First-principles data

| crystal | space group | case | method | remark | result |
|---|---|---|---|---|---|
| CaF2 | Fm-3m | Si on Ca's site, in the growth that favours it most, with chemical potentials relative to the elements of 0 eV for Si and -4 eV for Ca | r²SCAN with HSE06 band edges | not checked against measurements | formation energy at the VBM for charge state +2 -8.80 eV; formation energy at the VBM for charge state +1 -1.77 eV; formation energy at the VBM for charge state 0 3.37 eV; formation energy at the VBM for charge state -1 11.16 eV; formation energy (EF = Eg/2) 0.64 eV |
| β-Si3N4 | - | carbon atom occupying a silicon lattice site neighboring a phosphorus atom occupying a silicon lattice site (C(Si)–P(Si)), charge -3, atom: N with 1 P at 1.53 Å and 1 Si at 1.64 Å, 1.5 Å from the defect | r2SCAN | - | ground-state Bader charge of N -2.16 e; defect-induced change in the Bader charge on nitrogen 0.15 e |
| the gas-phase reaction ZnH(OEt) → ZnH(OH) + C2H4 | - | - | transition-state theory on ωB97M-V//PBE0-D3(BJ) | not checked against measurements | base-10 logarithm of the high-pressure limiting rate constant (in s⁻¹) at 200 °C -14.7; base-10 logarithm of the high-pressure limiting rate constant (in s⁻¹) at 300 °C -9.8; base-10 logarithm of the high-pressure limiting rate constant (in s⁻¹) at 400 °C -6.2 |
| oxygen vacancy with 2 incorporated hydrogen atoms near the interface of amorphous HfO2 on amorphous In3GaZn2O8 | - | within non-crystalline In3GaZn2O8, 2.9 Å from interface no. 1 | HISS | one site in one model; includes a wider rearrangement of the stack; a lower structure may be missing; not checked against measurements | binding energy against dissociation into 2 free H atoms (positive = bound), with charge +2 conserved 5.31 eV |
| C | Fd-3m | Mn on C's site, charge -1, no free-carrier scattering | HSE06 (partly with r²SCAN force constants) + T-matrix and Boltzmann transport | the same calculation in r2SCAN missed its lab check on dopants that give free carriers; from a small supercell, whose images affect the defect strongly | κL at room temperature with 1 × 10¹⁷ defects/cm³ 2590 W m⁻¹ K⁻¹; lattice thermal conductivity at room temperature for a defect concentration of 1 × 10¹⁸ cm⁻³ 2410 W m⁻¹ K⁻¹; κph (T = 300 K, n_def = 1 × 10¹⁹ cm⁻³) 1680 W m⁻¹ K⁻¹; lattice thermal conductivity at room temperature for a defect concentration of 1 × 10²⁰ cm⁻³ 665 W m⁻¹ K⁻¹ |
| m-HfO2 | - | copper atom occupying a hafnium lattice site (Cu(Hf)), μ_tot(q = 0) = 1 μB, μ_tot(q = -1) = 2 μB, q = 0 in a metastable atomic configuration | HISS | the same atoms are lower as another defect; may be a broken-symmetry spin state; the spin is unsure; the host also self-traps holes; such values missed their lab check | optical ionization energy (vertical) for hole detrapping from charge 0 2.48 eV |
| bare Pt(111) | - | reaction Ru(dmbd)(CO)3 → C9H9O3Ru* + H* (dissociative adsorption; dmbd = 2,3-dimethylbutadiene), 1.07 nm² cell | r²SCAN+rVV10 | this method missed its lab check on barriers; a higher saddle may lie on the way; its electronic state is in doubt | activation energy from the adsorbed state 1.17 eV; ETS − E(separated reactants) -1.77 eV; reverse reaction barrier 1.05 eV; energetic span of the reaction path (largest rise from any state to a later one) 1.17 eV |
| CH* dissociation to C* and H* on the Co/Si termination of CoSi2(110) | - | - | rev-vdW-DF2 | this method missed its lab check | ETS − EIS, with the adsorbed reactant as initial state 1.78 eV |